First-principles data

* film of orthorhombic barium germanate (001) on orthorhombic lanthanum ferrite (110): r²SCAN+rVV10 work of separation 1.00 J m⁻², shortest interfacial contact distance 2.44 Å, interface dipole potential step ΔV -0.335 eV
* P42/mnm MoO2(101) on R-3m Sr3V2O8(01-12), fit 3: r²SCAN+rVV10 (remark: this method failed a lab check: work of separation) work of separation 0.926 J m⁻²
* P21/c MoO2(100) on P42/mnm TaO2(101), fit 2: r²SCAN+rVV10 work of separation 3.60 J m⁻², shortest interfacial contact distance 1.91 Å, contact potential difference 0.956 eV
* film of trigonal cadmium metaarsenate (10-12) on orthorhombic magnesium orthosilicate (010): r²SCAN+rVV10 work of separation 1.79 J m⁻², shortest interfacial contact distance 1.77 Å, interface dipole potential step ΔV 1.44 eV
* film of orthorhombic dimolybdenum carbide (010) on C15 YRh2 (111): r²SCAN+rVV10 work of separation 3.96 J m⁻², shortest interfacial contact distance 2.08 Å, contact potential difference 0.648 eV
* film of cubic Nb3Al2C (110) on fcc copper (110), fit 2: r²SCAN+rVV10 work of separation 3.54 J m⁻², shortest interfacial contact distance 2.28 Å, contact potential difference -0.539 eV
* film of orthorhombic AlInN2 (100) [wurtzite (11-20)] on rhombohedral cadmium cyanamide (11-20): r²SCAN+rVV10 work of separation 1.53 J m⁻², shortest interfacial contact distance 2.02 Å, interface dipole potential step ΔV 2.18 eV
* film of cubic manganese(II) oxide (100) on titanium dioxide (110) [P4_2/mnm]: r²SCAN+rVV10 work of separation 0.940 J m⁻², shortest interfacial contact distance 2.05 Å, interface dipole potential step ΔV -1.56 eV
* film of monoclinic bismuth oxide (10-1) on chalcopyrite CaGeN2 (001): r²SCAN+rVV10 work of separation 1.67 J m⁻², shortest interfacial contact distance 1.83 Å, interface dipole potential step ΔV -0.827 eV
* bilayer of As2PO5(OH): r²SCAN+rVV10 work of separation 0.201 J m⁻², k_s 17.4 GPa/nm, interlayer distance between facing atomic planes 1.59 Å
* film of cubic zirconia (110) on tetragonal strontium tungstate (101): r²SCAN+rVV10 work of separation 1.18 J m⁻², shortest interfacial contact distance 2.23 Å, interface dipole potential step ΔV 0.973 eV
* film of cubic gadolinium oxide (110) on orthorhombic lithium triborate (100): r²SCAN+rVV10 work of separation 1.91 J m⁻², shortest interfacial contact distance 1.41 Å, interface dipole potential step ΔV -1.68 eV